| Formula | Symmetry | Case | Theory | Remark | Result |
|---|---|---|---|---|---|
| UCo$_{5}$Si$_{3}$ | #123 | +2.25% biaxial strain in the (001) plane, other dimensions held | PBEsol | doubtful | distance from silicon to the furthest atom in its first coordination sphere 2.549 Å |
| ordered Cu$_{3}$Si$_{0.5}$Ge$_{0.5}$ | #25 | -2% uniaxial strain along [100] | r2SCAN | - | distance from silicon to the furthest atom in its first coordination sphere 2.652 Å; mean transverse normal strain 0.733 % |
| ordered RuNi$_{3}$Si$_{1.5}$Ge$_{0.5}$ | #6 | +0.5% biaxial strain in the (100) plane | r2SCAN | - | distance from silicon to the furthest atom in its first coordination sphere 2.571 Å; strain along the (100) plane normal -0.636 % |
| Si | #12 | +3.6% biaxial strain in the (010) plane | HSE06 | - | distance from silicon to the furthest atom in its first coordination sphere 2.497 Å; strain along the (010) plane normal -1.387 % |
| VNiSi | #62 | +2.4% uniaxial strain along [001] | r2SCAN | - | distance from silicon to the furthest atom in its first coordination sphere 2.548 Å; mean transverse normal strain -0.799 % |
| GeSiC$_{3}$ | #44 | at 7.5 GPa | r2SCAN | - | distance from silicon to the furthest atom in its first coordination sphere 1.891 Å; ΔV/V -3.195 % |
| wurtz-kesterite Ag$_{2}$ZnSiS$_{4}$ | - | +1.5% uniaxial strain along [010] | HSE06 | - | distance from silicon to the furthest atom in its first coordination sphere 2.139 Å; mean transverse normal strain -0.490 % |
| Sc$_{2}$MnCuSi$_{4}$ | #38 | +2.4% biaxial strain in the (001) plane | r2SCAN | - | distance from silicon to the furthest atom in its first coordination sphere 3.076 Å; strain along the (001) plane normal -1.234 % |
| coesite (SiO$_{2}$) | #15 | +1% biaxial strain in the (100) plane | r2SCAN | - | distance from silicon to the furthest atom in its first coordination sphere 1.628 Å; strain along the (100) plane normal -0.478 % |
| Cu$_{2}$SiSe$_{3}$ | #14 | +0.75% biaxial strain in the (001) plane | PBEsol | - | distance from silicon to the furthest atom in its first coordination sphere 2.345 Å; strain along the (001) plane normal -0.795 % |
| Si$_{2}$CGe | #8 | -1.5% biaxial strain in the (001) plane | r2SCAN | - | distance from silicon to the furthest atom in its first coordination sphere 2.319 Å; strain along the (001) plane normal 0.871 % |
| Zr$_{3}$MoRu$_{2}$Si$_{3}$ | #38 | -1% uniaxial strain along [001] | r2SCAN | - | distance from silicon to the furthest atom in its first coordination sphere 2.822 Å; mean transverse normal strain 0.306 % |